1. diamond cubic Si (Fd-3m), interstitial Ta, charge +1, spin 1, about C3v symmetry, nucleus: Ta with 10 Si at 2.44 to 2.81 Å, part of the defect and with the most spin: DD-PBE0 on HSE06 geometries (remark: the ground state is unsure; sensitive to the k-mesh) Voronoi atomic spin population ρ 0.600 electrons